Formula & Symmetry & Method & Static index of refraction (electronic only) & High-frequency dielectric constant & Refractive index n (λ = 589 nm) & Birefringence in the long-wavelength limit & Δn at 589 nm & Abbe number (ν$_d$) \\
\hline
FrNiGaF6 & Imma & r2SCAN+U shifted to the HSE06 gap & 1.53 & 2.34 & 1.54 & 0.010 & 0.010 & 79 \\